Simulation summary

* orthorhombic As3InS6 (Cmc2_1): PET-MAD-S 1.6 (machine-learned potential) (remark: without LO-TO splitting) highest-frequency Γ mode without LO–TO splitting 385 1/cm
* rhombohedral ordered Zr0.5Ti0.5SeHBr (R3m), biaxially strained by -1.5% in the (0001) plane: evGW0@PBEsol calculated minimum direct band gap 2.937 eV
* tetragonal NiCo2Ge2 (P4/mbm): DFT-PBEsol volume per atom 11.9 Å³ per atom
* MgI2, two-dimensional structure: DFT (LDA) direction-averaged hole mass m_h (harmonic mean) 0.529 m_0
* rhombohedral Ag4Co3IrTe8 (R-3m), -3% (0001) biaxial strain, out-of-plane dimension fixed: PBEsol+DMFT largest lasting magnetic moment of any d shell in the paramagnetic regime 0.170 Bohr magnetons, largest unscreened (instantaneous) d-shell local moment 1.302 Bohr magnetons, mass enhancement m*/m 1.178
* hexagonal HgP2 (P6_3/mmc), biaxially strained by +3% in the (0001) plane: rev-vdW-DF2 density of states N(E) averaged over approximately E_F ± 0.2 eV 0.094 states/eV per atom, strain energy per atom 14.29 meV atom⁻¹, half-trace of the in-plane stress tensor (compression negative) 2.921 GPa
* trigonal RuW3C2N2 (P3m1): OFR2 (remark: doubtful: it includes the strain energy of another functional's geometry) formation energy from the elements -0.07 eV/atom
* tetragonal Sn3CGe2 (P-4m2), uniaxial strain ε = +0.75% along [001]: TASK density of states N(E) averaged over approximately E_F ± 0.4 eV 0.091 states/eV per atom